ZnHg4Se2Te3 (space group C2/m) / PBEsol / theoretical density: 9.481 g/cm^3 / average nearest-neighbor distance: 2.812 angstrom / a: 13.61 angstrom / length of lattice vector b: 4.108 angstrom / c-axis lattice parameter: 10.14 angstrom / lattice parameter β (conventional cell): 119.5 degrees
Ba2AuAg3Ge4 (space group P-4m2) / r²SCAN / theoretical density: 7.830 g/cm^3 / average nearest-neighbor distance: 2.849 angstrom / a: 4.623 angstrom / c-axis lattice parameter: 10.78 angstrom / mean distance between the Ge site and its first-shell neighbors: 2.679 angstrom
TiSeO (space group P31) / r²SCAN / theoretical density: 3.284 g/cm^3 / average nearest-neighbor distance: 2.000 angstrom / a: 6.202 angstrom / c-axis lattice parameter: 6.504 angstrom / avg. NN distance at the Ti site (2 neighbors): 1.805 angstrom
LiCuAlGaSe4 (space group Ama2) / PBEsol / theoretical density: 4.547 g/cm^3 / average nearest-neighbor distance: 2.408 angstrom / a: 7.819 angstrom / length of lattice vector b: 7.812 angstrom / c-axis lattice parameter: 11.55 angstrom
Ag12Sn2BiPb (space group I4/mmm) / r²SCAN / theoretical density: 10.35 g/cm^3 / average nearest-neighbor distance: 2.962 angstrom / a: 6.111 angstrom / c-axis lattice parameter: 16.73 angstrom / avg. NN distance at the Pb site (12 neighbors): 3.060 angstrom
Hf2CN (space group I41/amd) / r²SCAN / theoretical density: 13.29 g/cm^3 / average nearest-neighbor distance: 2.271 angstrom
BiInTe3 (space group R3m) / HSE06+D3 / theoretical density: 7.136 g/cm^3 / average nearest-neighbor distance: 2.988 angstrom / a: 4.309 angstrom / c-axis lattice parameter: 30.68 angstrom / avg. NN distance at the In site (6 neighbors): 3.005 angstrom
PtZrVTe6 (space group Cm) / r2SCAN+rVV10 (remark: doubtful) / theoretical density: 7.193 g/cm^3 / a: 14.52 angstrom / length of lattice vector b: 3.920 angstrom / c-axis lattice parameter: 9.570 angstrom / lattice parameter β (conventional cell): 110.8 degrees
K2TeF2Cl4 (space group I4/mmm) / HSE06 / theoretical density: 2.642 g/cm^3 / average nearest-neighbor distance: 2.575 angstrom / a: 7.264 angstrom
ZrMnRhGe (space group F-43m) / r²SCAN / theoretical density: 9.122 g/cm^3 / average nearest-neighbor distance: 2.669 angstrom / a: 6.164 angstrom / avg. NN distance at the Zr site (8 neighbors): 2.669 angstrom
CdH2F4 (space group Fddd) / HSE06 / theoretical density: 4.284 g/cm^3 / average nearest-neighbor distance: 1.307 angstrom / a: 5.554 angstrom / avg. NN distance at the Cd site (8 neighbors): 2.350 angstrom
Ba3V2O8 (space group R-3m) / PBEsol / theoretical density: 5.254 g/cm^3 / average nearest-neighbor distance: 1.927 angstrom / a: 5.748 angstrom / c-axis lattice parameter: 21.27 angstrom / mean distance between the Ba site and its first-shell neighbors: 2.830 angstrom; vs experiment: density 5.14 g/cm³ (hexagonal, 298 K), a = 5.78, c = 21.34 Å (single crystal, 298 K)